Calculated properties

r²SCAN on r²SCAN+rVV10 geometries predicts that an O atom (bonded to H and C; donating an H bond to O) of intact adsorbed acetylacetone (enol) on clean (111) surface of palladium (at a coverage of 0.95/nm²) has a Bader charge of O (ground state) of -1.21 e, a Bader charge of O (with the core hole, counting its charge) of -0.78 e and an adsorbate's gain of Bader electrons with the core hole (which overstates the charge transfer) of 0.67.
r²SCAN on r²SCAN+rVV10 geometries gives an O atom (bonded to C and Al, and to Ta of the surface) of intact adsorbed AlMe2(OiPr) on bare cubic TaN(100), distorted (coverage 0.65 per nm²) (remark: the thin slab distorts; the surface is metastable, as it has a lower form) a Bader charge of O (ground state) of -1.35 e, a Bader charge of O (with the core hole, counting its charge) of -0.80 e and an adsorbate's gain of Bader electrons with the core hole (which overstates the charge transfer) of 0.32.
r²SCAN on r²SCAN+rVV10 geometries predicts that a surface O atom (bonded to O and 5 La; 3.5 Å below the adsorbate-free surface's top heavy atom) beside reacted F2 (split into 2 × F (on La)) on hydroxylated hexagonal La2O3(0001), with 10.0 OH per nm² (coverage 0.83 per nm²) (remark: one of several forms of this termination; the surface is metastable, as it has a lower form; other products may be lower) has a Bader charge of O (ground state) of -0.78 e.
r²SCAN on r²SCAN+rVV10 geometries gives an O atom (bonded to C, and to Ti of the surface; one of 2 alike) of intact adsorbed RuCpEt(CO)2 on clean TiN(100) slab (at a coverage of 0.86/nm²) a Bader charge of O (ground state) of -1.24 e, a Bader charge of O (with the core hole, counting its charge) of -0.78 e, an adsorbate's gain of Bader electrons with the core hole (which overstates the charge transfer) of 0.72 and a range of the initial-state O 1s shifts over the like atoms (highest less lowest) of 0.09 eV.